First-principles data

| formula | space group | system | theory | remark | result |
|---|---|---|---|---|---|
| 2H-niobium diselenide | P6₃/mmc | niobium-site scandium (ScNb), Sc doping level: 25% | v2-sregTM | - | density of states within about 0.4 eV of the Fermi level 0.768 states/eV per atom |
| Ca3ZrTa3N8 | R-3m | neutral Ta vacancy, 30-atom cell | HSE06 | - | density of states within about 0.4 eV of the Fermi level 0.209 states/eV per atom |
| GaAl₅ | P3̄m1 | neutral gallium antisite on the aluminum site (GaAl) (site 1 of 3), periodic cell with 24 atoms | optB86b-vdW | - | density of states within about 0.4 eV of the Fermi level 0.407 states/eV per atom |
| U₂OsAl₃ | P6₃/mmc | - | LDA (VWN) | - | net moment 0.63 μB/atom |
| Co2PdNi4 | R3m | (11-20) surface, 5.0 Å film | PBEsol | - | mean distance to the nearest neighbour 2.370 Å; distance between the film's outermost nuclei 4.239 Å; shortest distance between two atoms 2.315 Å |
| Y₄BSe₂S | Cmmm | - | HSE06 | - | bulk modulus 82 GPa |
| scheelite-type scandium vanadate | I4₁/a | - | HSE06 | doubtful | mean electron mass 3.25 m_e |
| Ni₂HfGe₂ | I4/mmm | - | HISS | - | density of states within about 0.2 eV of the Fermi level 0.314 states/eV per atom |
| BaSrSiO₄ | P2₁/m | neutral oxygen vacancy defect (VO) (site 1 of 3), 28-atom cell, μi = μi(pure element) | LDA | doubtful: it includes the strain energy of another functional's geometry | defect formation energy 6.30 eV |
| Zr₃TaTe₈ | R3̄m | neutral tellurium vacancy defect (VTe) (next to 3 Zr), 24-atom cell, μi = μi(pure element) | rVV10 | - | defect formation energy 2.95 eV |
| ZrCoPt₂ | I4/mmm | - | AM05 | doubtful: it includes the strain energy of another functional's geometry | energy of formation -0.71 eV/atom |
| ScNbB₃ | Cmcm | - | PBEsol | - | density of states within about 0.2 eV of the Fermi level 0.289 states/eV per atom; shear modulus (Hill average) 211.6 GPa; Young's modulus (Hill average) 488.2 GPa; Poisson's ratio (Hill average) 0.154; longitudinal speed of sound in a polycrystal 9.709 km/s; transverse speed of sound in a polycrystal 6.210 km/s |
| ZrVCo₄ | F4̄3m | - | MGGAC | - | density of states within about 0.4 eV of the Fermi level 0.878 states/eV per atom; spin polarisation near the Fermi level -25.98 %; largest spin moment on one atom 1.772 μB |
| SrGa4O7 | Pmn21 | neutral Ga vacancy (site 1 of 2), 48-atom cell | PBEsol | - | net spin moment of the cell 1 μB; largest spin moment on one atom 0.445 μB |
| TiIrCuAl (110) surface | F4̄3m | d_slab = 4.3 Å | r²SCAN+D3(BJ)-ATM | - | density of states within about 0.2 eV of the Fermi level 1.162 states/eV per atom |
| Sc₂Co₃Al | - | film with its surfaces parallel to the (101̄0) planes, ~9 Å thick, indexed on the ordered crystal's axes | r²SCAN | - | net moment 0.55 μB/atom |
| scheelite-type yttrium orthovanadate | - | oxygen-site hydrogen (H_O), H doping level: 12.5% | r²SCAN+D3(BJ)-ATM | - | net spin moment of the cell 1 μB; largest spin moment on one atom 0.763 μB |
| PdAg15 | P-6m2 | neutral Pd interstitial, 32-atom cell, Ag-rich | MACE-MPA-0 (machine-learned potential) | - | defect formation energy 3.27 eV |
| InAlB₄N₆ | P3m1 | aluminum-site gallium (GaAl), site fraction 1/4 | HSE06 | doubtful: it includes the strain energy of another functional's geometry | substitution energy 2.11 eV |
| Y₂ZnAl | P4/mmm | neutral yttrium antisite on the aluminum site (YAl), periodic cell with 32 atoms | PBEsol | - | density of states within about 0.4 eV of the Fermi level 0.867 states/eV per atom |
| InGa3As3Sb | Pm | S substituting for As (next to 3 Ga and 1 In), 1 in 12 | HSE06 | - | calculated gap between filled and empty levels 0.000 eV |
| zirconium tritelluride | P2₁/m | tellurium-site iodine (ITe) (site 1 of 3), site fraction 1/24 | vdW-DF3-opt1 | - | density of states within about 0.4 eV of the Fermi level 0.321 states/eV per atom |
| BeAg2SiTe4 | I-4 | In substituting for Si, 1 in 4 | r²SCAN | - | lattice constant a 6.254 Å; lattice constant c 11.69 Å; mean distance from the doped site to its 4 nearest neighbours 2.779 Å; change in volume per atom 1.745 % |
| La3TiSb5 | P63/mcm | As substituting for Sb (8-fold site), 1 in 20 | HSE06 | - | density of states within about 0.4 eV of the Fermi level 0.245 states/eV per atom |